With r²SCAN, we obtain for hexagonal DyAuGe (P6_3mc, hexagonal) a dysprosium 5d occupation number per atom of 2.2, a DOS-weighted average of E − E_F over occupied Dy 5d states of -3.71 eV, a gold 5d occupation number per atom of 9.5, a DOS-weighted average of E − E_F over occupied Au 5d states of -6.02 eV, a germanium 4s occupation number per atom of 1.4 and a DOS-weighted average of E − E_F over occupied Ge 4s states of -9.64 eV.

Calculations on C4H8Cl3GaO (P21/m) with r²SCAN+rVV10 yield a gallium 4s occupation number per atom of 0.8, a barycentre of the filled part of the Ga 4s band referenced to the valence band edge E_v of -7.39 eV, a gallium 4p occupation number per atom of 0.9, a barycentre of the filled part of the Ga 4p band referenced to the valence band edge E_v of -2.28 eV, a hydrogen 1s occupation number per atom of 0.7 and a barycentre of the filled part of the H 1s band referenced to the valence band edge E_v of -3.79 eV.

Calculations on monoclinic LiCu2MnCl6 (C2/c, monoclinic) with r²SCAN+U yield a copper 3d occupation number per atom of 9.6, a DOS-weighted average of E − E_F over occupied Cu 3d states of -1.46 eV, a manganese 3d occupation number per atom of 5.2, a DOS-weighted average of E − E_F over occupied Mn 3d states of -3.47 eV, a chlorine 3p occupation number per atom of 5.6 and a DOS-weighted average of E − E_F over occupied Cl 3p states of -3.22 eV.

With r²SCAN, we obtain for trigonal BaGa2H2 (P-3m1, trigonal) a barium 5p occupation number per atom of 6.0, a DOS-weighted average of E − E_F over occupied Ba 5p states of -13.92 eV, a gallium 4s occupation number per atom of 1.1, a DOS-weighted average of E − E_F over occupied Ga 4s states of -6.87 eV, a gallium 4p occupation number per atom of 2.4 and a DOS-weighted average of E − E_F over occupied Ga 4p states of -3.10 eV.

With r²SCAN, we obtain for rhombohedral B6Sb (R-3m, rhombohedral) a boron 2p occupation number per atom of 2.4, an antimony 5s occupation number per atom of 1.3, a barycentre of the filled part of the Sb 5s band referenced to the valence band edge E_v of -9.06 eV, an antimony 5p occupation number per atom of 2.9 and a barycentre of the filled part of the Sb 5p band referenced to the valence band edge E_v of -2.61 eV.

With r²SCAN+rVV10, we obtain for triclinic ReS2O9Cl (P-1, triclinic) a rhenium 5d occupation number per atom of 4.0, a barycentre of the filled part of the Re 5d band referenced to the valence band edge E_v of -4.52 eV, a sulfur 3p occupation number per atom of 1.4, a barycentre of the filled part of the S 3p band referenced to the valence band edge E_v of -6.14 eV, a chlorine 3p occupation number per atom of 5.1 and a barycentre of the filled part of the Cl 3p band referenced to the valence band edge E_v of -1.33 eV.

Calculations on orthorhombic ZrCoZn2 (Pmmn, orthorhombic) with r²SCAN yield a zirconium 4d occupation number per atom of 3.4, a DOS-weighted average of E − E_F over occupied Zr 4d states of -1.93 eV, a cobalt 3d occupation number per atom of 7.9, a DOS-weighted average of E − E_F over occupied Co 3d states of -1.94 eV, a zinc 3d occupation number per atom of 9.9 and a DOS-weighted average of E − E_F over occupied Zn 3d states of -7.43 eV.

With r²SCAN, we obtain for orthorhombic La3Al2Sn2 (Immm, orthorhombic) a lanthanum 5d occupation number per atom of 2.2, a DOS-weighted average of E − E_F over occupied La 5d states of -1.54 eV, a lanthanum 4f occupation number per atom of 0.1, a DOS-weighted average of E − E_F over occupied La 4f states of -1.44 eV, an aluminum 3p occupation number per atom of 2.2 and a DOS-weighted average of E − E_F over occupied Al 3p states of -2.44 eV.

With r²SCAN, we obtain for Sc2ZrRu3Ge3 (Amm2) a germanium 4s occupation number per atom of 1.3, a DOS-weighted average of E − E_F over occupied Ge 4s states of -9.45 eV, a germanium 4p occupation number per atom of 3.0 and a DOS-weighted average of E − E_F over occupied Ge 4p states of -3.39 eV.

With r²SCAN+rVV10, we obtain for triclinic C30H34P2S2 (P1, triclinic) a carbon 2p occupation number per atom of 3.2, a hydrogen 1s occupation number per atom of 0.7, a barycentre of the filled part of the H 1s band referenced to the valence band edge E_v of -5.57 eV, a phosphorus 3p occupation number per atom of 2.6, a sulfur 3p occupation number per atom of 4.7 and a barycentre of the filled part of the S 3p band referenced to the valence band edge E_v of -1.44 eV.

With r²SCAN+rVV10, we obtain for Sr3NbAs3O (Pnma) a niobium 4d occupation number per atom of 3.7, a barycentre of the filled part of the Nb 4d band referenced to the valence band edge E_v of -2.66 eV, an arsenic 4s occupation number per atom of 1.7, a barycentre of the filled part of the As 4s band referenced to the valence band edge E_v of -9.50 eV, an arsenic 4p occupation number per atom of 4.4 and a barycentre of the filled part of the As 4p band referenced to the valence band edge E_v of -1.35 eV.

Calculations on monoclinic Rb2TlYCl6 (P2_1/c, monoclinic) with r²SCAN+rVV10 yield a rubidium 4p occupation number per atom of 6.0, a barycentre of the filled part of the Rb 4p band referenced to the valence band edge E_v of -8.97 eV, a thallium 6s occupation number per atom of 1.9, a barycentre of the filled part of the Tl 6s band referenced to the valence band edge E_v of -2.76 eV, a thallium 6p occupation number per atom of 0.7 and an yttrium 4d occupation number per atom of 1.6.

With r²SCAN+rVV10, we obtain for Tl2ZrSe3 (P21/m) a thallium 6s occupation number per atom of 1.9, a barycentre of the filled part of the Tl 6s band referenced to the valence band edge E_v of -5.03 eV, a thallium 6p occupation number per atom of 1.0, a zirconium 4d occupation number per atom of 2.6, a selenium 4p occupation number per atom of 4.6 and a barycentre of the filled part of the Se 4p band referenced to the valence band edge E_v of -2.84 eV.

Calculations on rhombohedral Cs2Lu7CCl18 (R-3, rhombohedral) with r²SCAN+rVV10 yield a cesium 5p occupation number per atom of 6.0, a DOS-weighted average of E − E_F over occupied Cs 5p states of -10.03 eV, a lutetium 5d occupation number per atom of 1.5, a DOS-weighted average of E − E_F over occupied Lu 5d states of -5.58 eV, a lutetium 4f occupation number per atom of 14 and a DOS-weighted average of E − E_F over occupied Lu 4f states of -6.39 eV.

Calculations on trigonal Ca2Cu4GeSi (P-3m1, trigonal) with r²SCAN yield a copper 3d occupation number per atom of 9.8, a DOS-weighted average of E − E_F over occupied Cu 3d states of -3.59 eV, a germanium 4s occupation number per atom of 1.6, a DOS-weighted average of E − E_F over occupied Ge 4s states of -9.36 eV, a germanium 4p occupation number per atom of 3.9 and a DOS-weighted average of E − E_F over occupied Ge 4p states of -3.34 eV.

With r²SCAN, we obtain for HfNiBC (P4/nmm) a carbon 2p occupation number per atom of 3.4 and a DOS-weighted average of E − E_F over occupied C 2p states of -4.50 eV.